DFT results

* a-SiO<sub>2</sub> (normal density, bond-switching model), reaction Si-O + NH3 → Si-NH2 + H-O of one molecule with one Si-O bond, at one 1.63 Å bond picked for a low transition state, with the attacked Si bonded to 4 O, and the leaving O to 2 Si at an angle of 133° to the bond: r²SCAN+rVV10 (remark: this method missed its lab check on reaction energies; the glass is a bond-switching model) G(products) − G(reactants) at 25 °C with each gas at 1 bar 0.48 eV, G(products) − G(reactants) at 400 °C with each gas at 1 bar 1.06 eV, G(products) − G(reactants) at 900 °C with each gas at 1 bar 1.78 eV
* non-crystalline SiBCN with 8 atom % H (represented by Si<sub>28</sub>B<sub>24</sub>N<sub>54</sub>C<sub>8</sub>H<sub>10</sub>), reaction Si-N + NH3 → Si-NH2 + H-N of one molecule with one Si-N bond, at one 1.74 Å bond picked as typical, with the attacked Si bonded to 4 N, and the leaving N to 1 B and 2 Si at angles of 116° and 121° to the bond: r²SCAN+rVV10 (remark: this method missed its lab check on reaction energies; the glass is a bond-switching model; other bonds change too; this glass's gap and easiest reactions may be those of defects; the attacked bond doesn't fully break) G(products) − G(reactants) at 25 °C with each gas at 1 bar 2.24 eV, G(products) − G(reactants) at 400 °C with each gas at 1 bar 2.90 eV, G(products) − G(reactants) at 900 °C with each gas at 1 bar 3.75 eV
* amorphous SiOCN with 11% H (modelled as Si40O40N18C10H14), reaction Si-O + H2 → Si-H + H-O of one molecule with one Si-O bond, at one 1.63 Å bond picked as typical, with the attacked Si bonded to 3 O and 1 C, and the leaving O to 2 Si at an angle of 160° to the bond: r²SCAN+rVV10 (remark: this method missed its lab check on reaction energies; the glass is a bond-switching model) G(products) − G(reactants) at 25 °C with each gas at 1 bar 2.75 eV, G(products) − G(reactants) at 400 °C with each gas at 1 bar 3.23 eV, G(products) − G(reactants) at 900 °C with each gas at 1 bar 3.86 eV
* hydrogenated amorphous silicon carbonitride (SiCN:H) with 39% H (modelled as Si36N22C28H54), reaction Si-N + CH3OH → Si-OCH3 + H-N of one molecule with one Si-N bond, at one 1.72 Å bond picked as typical, with the attacked Si bonded to 2 N and 2 C, and the leaving N to 3 Si at angles of 113° and 121° to the bond: r²SCAN+rVV10 (remark: this method missed its lab check on reaction energies; the glass is a bond-switching model; the attacked bond doesn't fully break) G(products) − G(reactants) at 25 °C with each gas at 1 bar 1.85 eV, G(products) − G(reactants) at 400 °C with each gas at 1 bar 2.57 eV, G(products) − G(reactants) at 900 °C with each gas at 1 bar 3.47 eV
* amorphous phase of LaAlO<sub>3</sub>, reaction La-O + NH3 → La-NH2 + H-O of one molecule with one La-O bond, at one 2.37 Å bond picked for a low product, with the attacked La bonded to 6 O, and the leaving O to 4 La at angles of 96°, 115° and 138° to the bond: r²SCAN+rVV10 (remark: this method missed its lab check on reaction energies; a learned potential made the glass; other bonds change too; the search is unsure in glasses with a metal; the attacked bond doesn't fully break) G(products) − G(reactants) at 25 °C with each gas at 1 bar -0.24 eV, G(products) − G(reactants) at 400 °C with each gas at 1 bar 0.39 eV, G(products) − G(reactants) at 900 °C with each gas at 1 bar 1.17 eV
* amorphous phosphosilicate with a 1:8 phosphorus-to-silicon atom ratio (represented by Si<sub>32</sub>P<sub>4</sub>O<sub>74</sub>), reaction Si-O + NH3 → Si-NH2 + H-O of one molecule with one Si-O bond, at one 1.63 Å bond picked for a low transition state and for a low product, with the attacked Si bonded to 4 O, and the leaving O to 1 P and 1 Si at an angle of 155° to the bond: r²SCAN+rVV10 (remark: this method missed its lab check on reaction energies; the glass is a bond-switching model) G(products) − G(reactants) at 25 °C with each gas at 1 bar 0.22 eV, G(products) − G(reactants) at 400 °C with each gas at 1 bar 0.84 eV, G(products) − G(reactants) at 900 °C with each gas at 1 bar 1.61 eV
* amorphous phase of Si<sub>4</sub>O<sub>5</sub>N<sub>2</sub>, reaction Si-O + HF → Si-F + H-O of one molecule with one Si-O bond, at one 1.64 Å bond picked for a low transition state, with the attacked Si bonded to 3 O and 1 N, and the leaving O to 2 Si at an angle of 94° to the bond: r²SCAN+rVV10 (remark: this method missed its lab check on reaction energies; a learned potential made the glass) G(products) − G(reactants) at 25 °C with each gas at 1 bar -0.73 eV, G(products) − G(reactants) at 400 °C with each gas at 1 bar -0.17 eV, G(products) − G(reactants) at 900 °C with each gas at 1 bar 0.55 eV
* SiN:H (amorphous, H content 20 at.%, model Si<sub>44</sub>N<sub>62</sub>H<sub>26</sub>), reaction Si-N + H2O → Si-OH + H-N of one molecule with one Si-N bond, at one 1.79 Å bond picked for a low transition state and for a low product, with the attacked Si bonded to 1 H and 3 N, and the leaving N to 1 H and 2 Si at angles of 109° and 136° to the bond: r²SCAN+rVV10 (remark: this method missed its lab check on reaction energies; the glass is a bond-switching model; includes a lasting rearrangement of the glass) G(products) − G(reactants) at 25 °C with each gas at 1 bar -0.97 eV, G(products) − G(reactants) at 400 °C with each gas at 1 bar -0.36 eV, G(products) − G(reactants) at 900 °C with each gas at 1 bar 0.42 eV